Computed values

CH2 adsorbed on the (0001) face of ruthenium after preadsorption of 1.9 C5H4CH3 groups per nm², surface cell area 1.59 nm² | rev-vdW-DF2 (remark: this method missed its lab check on clean surfaces; the clean surface's cell may differ in width) | change in adsorption energy from the clean surface (positive if weaker) 0.10 eV
Mo(N(CH3)2)4 adsorbed on Si-terminated tetragonal MoSi2(112) precovered with 6.1 Cl per nm², surface cell area 1.65 nm² | r²SCAN+rVV10//rev-vdW-DF2 (remark: the same calculation in rev-vdW-DF2 missed its lab check on clean surfaces; the surface itself rearranges; includes a transfer of charge that depends on the cell, and is probably overstated; an adsorbed state may be short-lived; the search may have missed a lower arrangement of the layer; may include a further rebuilding of the surface; the clean surface was searched harder than the layer; it binds differently on the clean surface) | change in adsorption energy from the clean surface (positive if weaker) 1.32 eV
Al(N(CH3)2)3 adsorbed on Al/Ni-terminated NiAl(110) precovered with 3.0 (EtCp) per nm², surface cell area 1.64 nm² | optB88-vdW//rev-vdW-DF2 (remark: the same calculation in rev-vdW-DF2 missed its lab check on clean surfaces; it may split as it lands; it binds differently on the clean surface) | change in adsorption energy from the clean surface (positive if weaker) 1.44 eV
Si3H8 on C6H6-covered C54 TiSi2(111) (Si-terminated, initially 1.7 C6H6/nm²), surface cell area 1.82 nm² | RPBE//rev-vdW-DF2 (remark: the same calculation in rev-vdW-DF2 missed its lab check on clean surfaces; a pose with a barely broken bond is lower; an adsorbed state may be short-lived; it may split as it lands; the clean surface's cell may differ in width; it binds differently on the clean surface) | change in adsorption energy from the clean surface (positive if weaker) 0.07 eV
adsorbed AlH(CH3)2 on CoAl(110) (mixed Al/Co termination, Cl precoverage 6.6 nm⁻²), surface cell area 0.91 nm² | RPBE//rev-vdW-DF2 (remark: the same calculation in rev-vdW-DF2 missed its lab check on clean surfaces; an adsorbed state may be short-lived; it may split as it lands) | change in adsorption energy from the clean surface (positive if weaker) 0.91 eV
RhH(CO)4* on CO-precovered Rh(111), 7.9 CO nm⁻², surface cell area 1.01 nm² | r²SCAN+rVV10//rev-vdW-DF2 (remark: the same calculation in rev-vdW-DF2 missed its lab check on clean surfaces; a bond is so stretched that an adsorbate may be little more than its pieces; a ligand is bound by another atom than usual; a pose with a barely broken bond is lower; an adsorbed state may be short-lived; it may split as it lands; the slab's lower magnetic state isn't used) | change in adsorption energy from the clean surface (positive if weaker) 1.09 eV
AlH3(N(CH3)3) adsorbed on Mo(110) precovered with 3.6 N(CH3)2 per nm², surface cell area 1.12 nm² | RPBE//rev-vdW-DF2 (remark: the same calculation in rev-vdW-DF2 missed its lab check on clean surfaces; the layer rearranges into a higher form than its reference, and a lower one may exist; it may split as it lands; an adsorbed state may be short-lived) | change in adsorption energy from the clean surface (positive if weaker) 2.06 eV
SiH2Cl2 on MnP-type RhSi(011) (axes b < a < c), Si termination, precovered with 8.8 Cl per nm², surface cell area 1.58 nm² | optB88-vdW//rev-vdW-DF2 (remark: the same calculation in rev-vdW-DF2 missed its lab check on clean surfaces; an adsorbed state may be short-lived) | change in adsorption energy from the clean surface (positive if weaker) 0.11 eV